DFT results

Task: estimate the r²SCAN result for the (010) surface plane of CrNb2CN2 (#44) (4.3 Å thick).
Answer: work function 3.44 eV

Q: What does HSE06@PBE give for the (010) surface of MgZn2Se3 (Imm2) (12.2 Å film)?
A: The electron affinity is 3.75 eV.

Task: estimate the PBE result for the (110) surface plane of CuSn4 (#68) (11.3 Å thick).
Answer: surface energy 0.42 J/m2

Task: estimate the rSCAN result for a neutral S interstitial in lead disulfide (PbS2) (#140) (S-rich limit, 24-atom supercell) (remark: doubtful: it includes the strain energy of another functional's geometry).
Answer: defect formation energy 1.82 eV

Q: What does PBE give for the (0001) surface of HfSn2 (P6222) (10.1 Å film) (remark: doubtful: it includes the strain energy of another functional's geometry)?
A: The surface energy is 1.14 J/m2.

Task: estimate the LDA result for a sheet of δ-GaSe (P63mc) (2 layers).
Answer: ionization energy 5.70 eV
Experimentally, GaSe (phase not stated) has an ionisation energy of 5.4 eV.

Q: What does r²SCAN give for a (10-10) film of Pd (about 14 Å thick, with Rh for the outermost Pd) (remark: doubtful)?
A: The largest spin moment on one atom is 0.000 μB.

Q: What does LDA give for vanadium(IV) oxide(R)?
A: The density of states within about 0.4 eV of the Fermi level is 0.721 states/eV per atom.

Task: estimate the HSE06 result for Li11CuNb4S16 (#121).
Answer: computed widest gap near the Fermi level 3.354 eV and computed gap between filled and empty levels 3.354 eV

Task: estimate the PW91 result for the (100) surface plane of PtNiSi2 (#31) (7.0 Å thick) (remark: doubtful: it includes the strain energy of another functional's geometry).
Answer: surface energy 1.54 J/m2

Task: estimate the LDA+U result for Ta2NbVO10 (#6).
Answer: volume 11.5 Å³/atom

Task: estimate the r²SCAN result for Cl replacing O (next to 1 Cu, 1 Ga and 2 In) in Cu2InGaO4 (#58) (Cl doping level: 12.5%).
Answer: computed gap between filled and empty levels 0.000 eV

Q: What does PBEsol give for the (111) surface plane of fcc titanium (9.5 Å thick)?
A: The work function is 4.59 eV.
In the lab, Ti (P63/mmc) shows a work function of 4.1 eV (approximate value, photoelectric threshold).

Task: estimate the PBE result for the (010) surface plane of PtCu5 (#12) (11.8 Å thick).
Answer: surface energy 1.44 J/m2

Task: estimate the r²SCAN result for Sn3PbSe4 (#221).
Answer: bulk modulus 54 GPa

Task: estimate the PBE+D4 result for BiSbS2Br2 (#31).
Answer: mean electron mass 0.39 m_e